First-principles data

Compound	Case	Theory	Remark	Result
H-covered Ru(0001) (θ = 1 ML, fcc sites)	surface Ru atom (bonded to 3 H and 9 Ru, and to Al of the adsorbate; 0.1 Å above the adsorbate-free surface's top heavy atom) beside intact adsorbed AlCl3, surface coverage 0.99 nm⁻²	r2SCAN+rVV10	-	Ru-H bond distance 1.76 Å; d_min(Ru–Ru) 2.69 Å; longest Ru–Ru bond length 2.72 Å; Ru–Al bond length to the adsorbate 2.78 Å
clean RuAl(110)	surface Ru atom (bonded to H, 6 Al and 4 Ru; level with the adsorbate-free surface's top heavy atom) beside reacted SiHCl3 (split into Cl2Si (on Ru), H (on Ru) and Cl (on Al and Ru)), surface coverage 1.00 nm⁻²	r2SCAN+rVV10	other products may be lower	Ru-H bond distance 1.84 Å; minimum Ru–Al bond length 2.56 Å; maximum Ru–Al bond length 2.61 Å; d_min(Ru–Ru) 2.95 Å; longest Ru–Ru bond length 3.00 Å